Simulation summary

K2TaWO6 (Fm-3m), (210) surface by r2SCAN => workfunction 2.97 eV